Calculated properties

Q: What does LAK on r²SCAN geometries give for an O atom (bonded to 1 In and 2 Ga; 3.49 Å from the defect) at interstitial H (charge -1; as a hydroxyl; nearest metals Ga at 2.4 Å, Zn at 2.6 Å, In at 2.8 Å, Ga at 3.1 Å and Zn at 3.3 Å) in a-InGaZnO4 (remark: such values missed their lab check; a learned potential made the glass; metals trap two of the electrons, and in HSE06 such forms are almost never as stable as charge +1; includes a lasting rearrangement of the glass)?
A: The ¹⁷O QCC (C_Q) is 5.27 MHz.